crystal, symmetry, system, theory, remark, result
baddeleyite-type HfO2, -, "defect pair of C on the O site and La on the Hf site, on the O site with 3 Hf neighbours at a mean 2.08 Å, net spin 1 μB at charge +2 and 2 μB at charge +1, in a metastable form at charge +2", HISS + one-dimensional multiphonon theory with HSE06 coupling, "it has rearranged away from the named sites; one charge is never the lowest (negative U); other routes probably dominate; such values missed their lab check badly, and real capture can be far faster", direct multiphonon capture cross-section at 300 K (electron capture at charge +2) 3.1e-21 cm²
single copper adatom on Al(111) whose surface layer is a quarter Si, -, -, transition-state theory on r²SCAN+rVV10, "not checked against measurements; the adatom is metastable, as it's lower once it enters or rearranges the surface; it's partly embedded in the top layer; the added element's arrangement is assumed; the prefactor is assumed, and may be tenfold off", rate per path of exchange with a surface atom (25 °C) 1.2e+10 s⁻¹; rate per path of exchange with a surface atom (100 °C) 3.8e+10 s⁻¹; rate per path of exchange with a surface atom (250 °C) 1.5e+11 s⁻¹
amorphous oxide of In and Zn in the atomic ratio 1:3, -, "Zn atom (bonded to 6 O; to 4 O without the defect; 3.74 Å from the defect) at an O vacancy with one H 3.2 Å away (charge -1; as H on metal; the missing O was bonded to 4 Zn; the metals nearest to the vacant site are Zn at 1.5 Å, Zn at 1.6 Å, Zn at 2.0 Å, Zn at 2.7 Å and Zn at 3.2 Å)", HSE06 on r²SCAN geometries, "such values missed their lab check; a learned potential made the glass; it may ionize in a larger cell; metals trap two of the electrons, and in HSE06 such forms are almost never as stable as charge +1", quadrupole coupling C_Q of ⁶⁷Zn -4.4 MHz
wurtzite GaN, P63mc, "F on N's site next to a vacancy of Ga, charge +1, Cs symmetry", RPBE at r²SCAN's lattice, the ground state's spin is unsure, mean distance from F to 3 Ga neighbours (for the defect's F) 2.102 Å
an O vacancy near the interface of amorphous Hf0.5Zr0.5O2 on amorphous SiO2, -, "5.4 Å into the amorphous SiO2 from interface 1, total charge 0, reaction: Si-Si + H2 → Si-H + H-Si", DFT-HSE06, one path at one site in one model; the products have a lower arrangement; not checked against measurements, reverse barrier 1.76 eV; reaction energy (final less initial state) 1.62 eV
H transfer to the surface (SiHI2* → SiI2* + H*) on the Si-terminated Mo3Si(110) slab with a preadsorbed N layer of 14.8 atoms nm⁻², -, 1.35 nm² cell, r²SCAN+rVV10//rev-vdW-DF2, "the same calculation in rev-vdW-DF2 missed its lab check on clean surfaces' barriers; the surface itself rearranges; the layer rearranges into a lower form than its reference; the layer has a lower arrangement that the search missed; counts from the reactant's rearranged layer; the top may be too high, as its layer is in a higher form than the reactant's; may include a further rebuilding of the surface; the products may have a lower form, or attract; the top lies below the separated reactants or products", reverse activation barrier from the separately adsorbed products -0.04 eV
a Si vacancy near the interface of SiO2 on 4H-SiC(1-100), -, "2.8 Å into the 4H-SiC from interface 1, at a site bonded to 4 C", DFT-r2SCAN, one site in one model; the defect moves or rebonds away from this site; the same calculation in HSE06 missed its lab check, effective correlation energy U (charge +1) 0.88 eV; effective correlation energy U (charge 0) -0.59 eV; effective correlation energy U (charge -1) 0.81 eV
Ge(100)-(2×1):H with one H bonded to each Ge of every dimer, -, "band of the C-H stretch of CH2 bonded to C and N (the higher in wavenumber of 2 such; one mode per cell) at the reacting site after the step Ge-H* + Hf(NEtMe)4 → Ge-NEtMe* + HfH(NEtMe)3, 1.3 nm² cell", DFT-PBEsol, the product may have lower forms, harmonic wavenumber 2912 cm-1
corundum (Al2O3), -, "defect pair of a missing O atom and a missing O atom, net spin 1 μB at charge +1 and 0 μB at charge 0", DFT-r2SCAN, -, mass-weighted displacement ΔQ between the charge states (+1/0) 1.53 amu^½ Å; largest displacement of an atom between the charge states (+1/0) 0.14 Å
(NH2 + H)/AlN(10-10) at a coverage of one NH2 on each surface Al and one H on each surface N, -, "reaction NH2* + H2O2 → OOH* + NH3 (surface group's replacement), 0.93 nm² cell", r²SCAN+rVV10, not checked against measurements; includes a rearrangement after desorption; other bonds change too, desorption energy of the gaseous product -0.68 eV
a free-standing (0001) film of 7 cation layers cut from wurtzite (P63mc) ZnO, -, "2×2 cell, with 2 × (OH⁻ added on the positive face and H⁺ added on the negative face), doped with 1 In for Zn and 1 N for O per 36 Å² cell, dopants in the outermost cation layer at the polarization's positive face", PBEsol on r²SCAN+rVV10 geometries, not checked against measurements, solution energy (taking up bixbyite In2O3 and NH3 and giving off wurtzite ZnO and H2O) 0.986 eV per In
(10-10)-oriented HfS2 surface, "P-3m1, #164", "1T polytype, 15.7 Å slab, with a stepped cut in a cell of 3.63 × 11.75 Å, for the Hf atom 1.58 Å below the outermost atom", r²SCAN+rVV10, may depend on the slab's thickness, Bader charge 2.16 e; shortest Hf-S distance 2.406 Å
"Mo_Zn-doped Zn2SnO4 (P4122) at 12.5% site fraction, 3.1×10²¹ Mo/cm³", -, "periodic array of neutral dopants, site beside 6 O, at the undoped r2SCAN lattice, no spin-orbit coupling", TASK on r²SCAN geometries, not checked against measurements, Fermi level above the conduction band edge (undoped host with as many electrons in rigid bands) 1.801 eV; density of states at the Fermi level (undoped host with as many electrons in rigid bands) 3.8e+21 per eV per cm³
the gas-phase protolysis Sn(CH3O)Cl3 + CH3OH → Sn(CH3O)2Cl2 + HCl, -, -, ωB97M-V//ωB97X-D3(BJ), -, Eckart tunneling factor at the highest transition state (100 °C) 1; Eckart tunneling factor at the highest transition state (200 °C) 1; Eckart tunneling factor at the highest transition state (300 °C) 1; Eckart tunneling factor at the highest transition state (400 °C) 1
reaction MoCp(CO)(NO)* → Mo(CO)(NO)* + (Cp)* on Mo(111), -, -, harmonic transition-state theory on rev-vdW-DF2, this method missed its lab check on barriers; DFT didn't follow the whole path, "log10 of the forward rate constant in s⁻¹ (200 °C) 1.5; log10 of the forward rate constant in s⁻¹ (300 °C) 3.6; log10 of the forward rate constant in s⁻¹ (400 °C) 5.0; log10 of the backward rate constant in s⁻¹ (300 °C, per site at unit coverages) 2.6"
clean AlAs(110), -, "reaction H2Se(g) → SeH* + H* (dissociative adsorption; SeH goes to the Al atom and H to the As atom) at two bonded surface atoms (bare Al and bare As), 1.36 nm² cell", r²SCAN+rVV10, this method missed its lab check on barriers, activation barrier (from the adsorbed state) 0.72 eV; transition-state energy (relative to the separated reactants) -0.36 eV; reverse barrier 1.01 eV